Computed values

| compound | symmetry | functional | result |
|---|---|---|---|
| barium strontium chromium fluoride BaSr$_{2}$CrF$_{8}$ | P$\bar{1}$ | r2SCAN+U | mean Bader charge (Ba) 1.71 e; mean Bader charge (Sr) 1.73 e; mean Bader charge (Cr) 1.57 e; mean Bader charge (F) -0.84 e |
| Mn3Pt4Al | I4/mmm | DFT (r2SCAN) | electrons per atom (filled shells, Mn 3d) 5.5; band centre from the Fermi level (filled shells, Mn 3d) -3.19 eV; electrons per atom (filled shells, Pt 5d) 9.1; band centre from the Fermi level (filled shells, Pt 5d) -3.91 eV; electrons per atom (filled shells, Al 3p) 2.4; band centre from the Fermi level (filled shells, Al 3p) -4.71 eV |
| rhodium indium silicide Rh$_{2}$InSi | P4/mmm | DFT (r2SCAN) | nearest neighbours (Rh–Si) 2.49 Å; nearest neighbours (In–In) 2.89 Å |
| La-Sc-Ag compound LaSc$_{3}$Ag$_{2}$ | P4/mmm | DFT (r2SCAN) | states at the Fermi level per eV per atom of its element (La 5d) 0.82; states at the Fermi level per eV per atom of its element (La 4f) 0.10; states at the Fermi level per eV per atom of its element (Sc 3d) 0.81; states at the Fermi level per eV per atom of its element (Ag 4d) 0.053 |
| zirconium titanium niobium nitride ZrTi$_{2}$NbN$_{4}$ | P2/m | DFT (r2SCAN) | interband ε2 (3 eV) 2.6; interband ε2 (5 eV) 5.7 |
| nickel titanium telluride NiTi$_{2}$Te$_{4}$ | C2/m | DFT (r2SCAN) | volume 23.3 Å³ per atom |
| Fr-Ga compound FrGa$_{3}$ | I$\bar{4}$m2 | DFT (r2SCAN) | electrons per atom (filled shells, Ga 4s) 1.1; band centre from the valence band top (filled shells, Ga 4s) -5.96 eV; electrons per atom (filled shells, Ga 4p) 2.1; band centre from the valence band top (filled shells, Ga 4p) -2.94 eV |
| Ba-Ir-In-Sn compound Ba$_{2}$Ir$_{2}$In$_{3}$Sn | Cm | DFT (r2SCAN) | states at Fermi level with spin-orbit coupling 0.46 per eV per atom |
| barium platinum antimonide Ba$_{3}$Pt$_{2}$Sb$_{4}$ | C2/m | r2SCAN+rVV10 | resistivity times mean free path along worst axis 72.0 ×10⁻¹⁶ Ω m² |
| Y-Pt-Bi compound Y$_{4}$PtBi | P2$_{1}$/m | DFT (r2SCAN) | electrons per atom (filled shells, Bi 6p) 3.9; band centre from the Fermi level (filled shells, Bi 6p) -2.85 eV |
| C$_{13}$H$_{23}$N$_{3}$O$_{3}$ | P1 | r2SCAN+rVV10 | electron mass (at 17° from c) 5.2 m_e; electron mass (at 25° from [011]) 6.7 m_e; electron mass (at 12° from the normal to the bc plane) 24 m_e |
| bismuth copper telluride Bi$_{4}$CuTe$_{7}$ | P$\bar{3}$m1 | r2SCAN+rVV10 | band centre from the Fermi level (filled shells, Te 5s) -10.87 eV; electrons per atom (filled shells, Te 5p) 4.3; band centre from the Fermi level (filled shells, Te 5p) -2.45 eV |
| cesium copper chromium selenide Cs$_{2}$CuCrSe$_{4}$ | Fddd | r2SCAN+rVV10 | electrons per atom (filled shells, Se 4p) 4.7; band centre from the Fermi level (filled shells, Se 4p) -2.48 eV |
| Y2Zn16Ga | R3m | DFT (r2SCAN) | mean interband ε2 from 800 to 2500 nm 47 |
| Ti-Pt-Ga compound Ti$_{3}$Pt$_{2}$Ga | P4/mmm | DFT (r2SCAN) | formation energy -0.83 eV per atom |
| cesium sodium zirconium telluride Cs$_{2}$Na$_{2}$ZrTe$_{4}$ | C222 | hybrid DFT (HSE06) | theoretical band gap 2.51 eV |
| Lu2Ni2In | P4/mbm | DFT (r2SCAN) | plasma frequency 3.88 eV; rms Fermi velocity 4.41 ×10⁵ m/s; resistivity times mean free path 15.8 ×10⁻¹⁶ Ω m²; lowest plasma frequency 3.51 eV; highest plasma frequency 4.52 eV; resistivity times mean free path along best axis 12.7 ×10⁻¹⁶ Ω m² |
| cesium palladium rhodium sulfide Cs$_{2}$PdRh$_{2}$S$_{4}$ | Fmmm | hybrid DFT (HSE06) | sizes of the largest moments within atomic spheres (Rh) 0.71 μB |
| silver scandium tin selenide Ag$_{3}$Sc$_{2}$SnSe$_{6}$ | C2/m | DFT (r2SCAN) | interband ε2 (3 eV) 9.0; interband ε2 (5 eV) 9.4 |
| orthorhombic KSr₂USe₅ | Immm, #71 | r2SCAN+rVV10 | net magnetic moment 0.00 μB per atom |
| silver indium sulfide Ag$_{2}$InS$_{3}$ | Fdd2 | DFT (r2SCAN) | formation energy -0.34 eV per atom |
| yttrium bismuth iodide YBiI$_{6}$ | C2 | r2SCAN+rVV10 | bulk over shear modulus 1.71; longitudinal sound speed 2.01 km/s; transverse sound speed 1.15 km/s; mean sound speed 1.28 km/s; Debye temperature 109 K; minimum lattice thermal conductivity 0.20 W/(m K) |
| Ag2GeTe4 | I-42m | r2SCAN+rVV10 | unscreened plasma energy of free electrons 2.76 eV; least unscreened plasma energy over polarisations 2.67 eV; lowest plasmon 14.73 eV; sunlight absorbed by an opaque piece 58 %; daylight through a 10 nm film 64 %; width of hyperbolic range 0.00 eV |
| Sr3Ga2Sn2 | Immm | DFT (r2SCAN) | states at the Fermi level per eV per atom of its element (Sr 4d) 0.33; states at the Fermi level per eV per atom of its element (Ga 4s) 0.045; states at the Fermi level per eV per atom of its element (Ga 4p) 0.20; states at the Fermi level per eV per atom of its element (Sn 5s) 0.003; states at the Fermi level per eV per atom of its element (Sn 5p) 0.15 |
| lanthanum zinc telluride La$_{5}$Zn$_{2}$Te | I4/mcm | DFT (r2SCAN) | bulk modulus 40 GPa |
| Li3NiAl2O6 | P-1 | r2SCAN+U | distance to the next valence band of its spin 0.94 eV |
| AcNpN$_{2}$I | P2$_{1}$/m | r2SCAN+rVV10 shifted to the HSE06 gap | refractive index at 589 nm (at 45° from a) 2.41; refractive index at 589 nm (along b) 3.16; refractive index at 589 nm (at 29° from c) 3.16 |
| Ta3WMn4 | Pmmm | DFT (r2SCAN) | electrons per atom (filled shells, Ta 5d) 4.0; band centre from the Fermi level (filled shells, Ta 5d) -3.22 eV; electrons per atom (filled shells, W 5d) 4.9; band centre from the Fermi level (filled shells, W 5d) -3.55 eV; electrons per atom (filled shells, Mn 3d) 5.9; band centre from the Fermi level (filled shells, Mn 3d) -2.36 eV |
| monoclinic CuNb$_{2}$O$_{6}$ | - | DFT (r2SCAN) | bulk modulus 120 GPa |
| V-Rh-Ir compound VRhIr$_{4}$ | Cmmm | hybrid DFT (HSE06) | theoretical band gap 0.00 eV |
| La8CoNiPt2 | P2/m | DFT (r2SCAN) | net magnetic moment 0.07 μB per atom |
| Ti-Fe-Ir compound TiFeIr$_{6}$ | P4/mmm | DFT (r2SCAN) | mean Bader basin volume (Ti) 8.3 Å³; mean Bader basin volume (Fe) 9.0 Å³; mean Bader basin volume (Ir) 15.9 Å³ |